{"formula": "tetragonal Ni2CoAl", "sg": "I4/mmm, tetragonal", "xc": "DFT (r2SCAN)", "permittivity at 633 nm (ε1)": -8.0, "permittivity at 633 nm (ε2)": 24}
{"formula": "orthorhombic Ca3RhN3", "sg": "Cmcm, orthorhombic", "xc": "DFT (r2SCAN)", "permittivity at 633 nm (ε1)": 7.9, "permittivity at 633 nm (ε2)": 4.5}